First-principles data

chalcopyrite ZnSiP2, Ni incorporated on the Zn sublattice (Ni_Zn), substitution level 1/8
functional: BEEF-vdW
remark: doubtful: the moment doesn't fit the electron count, so bands are partly filled on this k-mesh
cell spin magnetic moment: 1.329 Bohr magnetons
largest local magnetic moment (spin contribution): 0.646 Bohr magnetons

TaW8Mo3 (C2/m), neutral Ta-on-Mo antisite (Ta_Mo) (next to 2 Mo and 6 W), 36-atom supercell
functional: r²SCAN
average outward movement of the atoms coordinating the defect site: 0.020 Å
largest displacement magnitude among host-lattice atoms: 0.021 Å

Ti4CO5 (C2/m)
functional: GGA-PBEsol
Debye temperature derived from elastic moduli: 670.0 K

Au2AgZn4 (R-3m), (10-11) surface, 3.7 Å film
functional: HSEsol
workfunction: 3.84 eV

LiSr2RuO6 (Fm-3m), neutral Ru vacancy, 40-atom cell
functional: PBEsol+DMFT
largest local d moment surviving at long times in the paramagnet: 0.406 Bohr magnetons
largest instantaneous d-shell moment m_inst: 1.714 Bohr magnetons

YNiCuZn (R3m)
functional: GGA-PBEsol
remark: without LO-TO splitting
highest-frequency Γ mode without LO–TO splitting: 248 1/cm

NbMo5PtAg (Pmm2)
functional: r²SCAN
mean density of states in a window of roughly ±0.4 eV centred on E_F: 0.965 states/eV per atom

Ba4AsBr5 (Immm)
functional: r²SCAN
remark: doubtful
hole conductivity effective mass (directional harmonic mean): 2.793 mₑ